First-principles data

| Crystal | Space group | Case | Method | Result |
|---|---|---|---|---|
| IrB26N27 | Cm | - | r²SCAN+rVV10 | compression modulus 141 GPa |
| MnCrO3(SeO3) | P2_1 | (001) slab | r²SCAN+U+rVV10 | surface energy per unit area 0.2 J/m^2 |
| ZrGeTe | P4/nmm | - | DFT-r2SCAN | formation energy -0.9 eV per atom |
| YB5O9 | P2_1/c | oxygen self-interstitial (O_i) | DFT-r2SCAN | single-atom oxygen binding energy in the host -1.51 eV; ΔV_rel(O_i) 11.7 Å^3; Δμ_tot of the cell upon incorporation of a single O atom 0.00 μB |
| La5B4N9 (101) | Pbcm | - | DFT-r2SCAN | surface energy per unit area 1.3 J/m^2 |
| Cu3Mo2O9 | P-1 | - | DFT-HSE06 | computed energy band gap 3.6 eV |
| TiS | P-6m2 | - | DFT (LDA) | shear modulus μ 117 GPa; E 284 GPa |
| La2WN3 | C2/m | - | DFT-r2SCAN | formation energy -1.3 eV per atom |
| ThCr2Si2-type ScCo2Si2 | - | - | DFT-r2SCAN | formation energy -0.7 eV per atom |
| SrPd2Ag3 (10-10) | P6/mmm | same facet, different termination | DFT-r2SCAN | surface energy per unit area 1.1 J/m^2 |
| Hg5I2 | C2/m | - | DFT-HSE06 | computed smallest direct gap 1.37 eV; computed band gap with SOC 0.80 eV |
| Ag8Zn3Sc4TiF28 | Pm | (010) surface | DFT-r2SCAN | surface energy per unit area 0.4 J/m^2 |
| Cu2Al2Se3S | C2 | (001) surface | DFT-r2SCAN | surface energy per unit area 0.5 J/m^2 |
| kesterite Cu2ZnSiTe4 | - | neutral copper vacancy (V_Cu) | DFT-r2SCAN | change in net spin moment caused by a single vacancy 0.00 μB |
| La3Ni3Al | Cmcm | - | DFT-r2SCAN | crystallographic density Dx 6.84 g/cm³; energy relative to competing phases 14 meV atom⁻¹; energy of cohesion 4.56 eV per atom; DOS(EF) 0.80 per eV per atom |
| ScTi2N3 | P-3m1 | - | DFT-r2SCAN | compression modulus 267 GPa |
| BaIrO2 (110) | Cmcm | - | DFT-r2SCAN | WF 2.0 eV |
| MgNb3O8 | Cm | - | DFT-r2SCAN | energy to create one oxygen vacancy on a crystal facet 4.98 eV |
| α-Na2MoO4 | - | gap: G0W0 | G₀W₀@r²SCAN | computed smallest direct gap from G₀W₀, neglecting the electron–hole interaction 7.51 eV |
| Dy3SbO3 | C2/m | - | r²SCAN+rVV10, without spin-orbit coupling, averaged at 300 K, over all directions | average effective mass of holes 0.32 m₀ |
| V2RuGe | F-43m | neutral V vacancy | DFT-r2SCAN | change in net spin moment caused by a single vacancy -1.35 μB |
| RhAsTe (100) | P2_13 | - | r²SCAN+rVV10 | valence band maximum below the vacuum level 5.0 eV |
| Sc4Sn3 | I-43d | - | r²SCAN+rVV10 | total magnetic moment per atom 0.0 μB per atom |
| VNi7Si16 | Fm-3m | - | DFT-r2SCAN | maximum magnetic moment on an individual atom 0.43 μB; μ_0M_s 0.00 T; absolute value of the spin polarization at EF 0.00 %; energy of the lowest non-ferromagnetic order relative to the ferromagnetic state -15 meV per magnetic atom |